Calculated properties

At the HISS level, a freestanding sheet of GeSe (germanium monoselenide) (remark: doubtful) shows an EA of 3.11 eV.
At the r2SCAN+SOC level, the (1 0 0) surface plane of AuRhZr (space group I4mm) (8.5 Å thick film) shows a density of states within about 0.2 eV of the Fermi energy of 0.599 states/eV per atom.
At the DFT (PBEsol) level, In2CoZr3Hf3 (space group P-62m) shows a density of states within about 0.4 eV of the Fermi energy of 1.036 states/eV per atom and an excess enthalpy over a mechanical mixture of P-62m Zr6CoIn2 and P-62m Hf6CoIn2 of 25.65 meV per atom.
According to hybrid DFT (HSE06), a neutral Zr-on-Fe antisite defect in Al3FeZr2 (space group R-3m) (24-atom simulation cell) has a density of states within about 0.4 eV of the Fermi energy of 0.402 states/eV per atom and a maximum spin magnetic moment on a single atom of 2.897 μ_B.
According to DFT (r2SCAN), the (0 1 0) surface plane of CdMgS2 (space group Pmc21) (21.1 Å thick film) has a valence band maximum below the vacuum level of 6.64 eV.
According to hybrid DFT (HSE06), Mg substituting for Sc in rock-salt ScS (space group Fm-3m) (1 in 16) has a density of states within about 0.4 eV of the Fermi energy of 0.374 states/eV per atom.
According to DFT (r2SCAN), GaRuZrSc (space group P4mm) has an a of 3.272 Å and a length of lattice vector c of 6.647 Å.
At the hybrid DFT (HSE06) level, the (0 0 1) surface plane of Al8RhIr2 (space group Immm) (11.4 Å thick film) (remark: doubtful: it includes the strain energy of another functional's geometry) shows a specific surface energy of 1.85 J/m².
According to hybrid DFT (HSE06), Zr on the Ir site in Ir3Mo (space group P63/mmc) (8.33% Zr-doped) has a density of states within about 0.4 eV of the Fermi energy of 0.514 states/eV per atom.
At the r2SCAN+rVV10 level, neutral O at an interstitial site in Al4Cu2Co (space group R-3m) (28-atom cell, chemical potentials of the pure elements) (remark: doubtful: it includes the strain energy of another functional's geometry) shows a defect formation energy of -3.08 eV.
According to DFT-LDA, the (10-10) surface plane of PbSe (lead(II) selenide) (space group P63/mmc) (7.3 Å thick film) (remark: doubtful: it includes the strain energy of another functional's geometry) has a specific surface energy of 0.37 J/m².
According to hybrid DFT (HSE06), AuIrBa2Ge (space group P4/nmm) has a calculated band gap of 0.00 eV.